{"formula": "Sn2SiSe2S2", "sg": "Cm", "xc": "AM05", "remark": "doubtful: the cells may differ in a second way, such as a distortion that only some of them made, so their differences needn't come from the stated change", "average electron effective mass [m_0]": 0.52}
{"formula": "Ca2WO5", "sg": "C2", "case": "(001) slab, 10.7 Å film", "xc": "BEEF-vdW", "remark": "doubtful: it includes the strain energy of another functional's geometry", "surface energy σ [J/m²]": 0.68}
{"formula": "IrWO5", "sg": "Amm2", "case": "Cl_O (next to 2 Ir and 1 W), 1 in 20", "xc": "vdW-DF2", "electronic DOS in a window of about ±0.4 eV centered on the Fermi energy [states/eV per atom]": 0.357}
{"formula": "SnGe11", "sg": "R3", "xc": "DFT (LDA)", "electronic DOS in a window of about ±0.4 eV centered on the Fermi energy [states/eV per atom]": 0.058}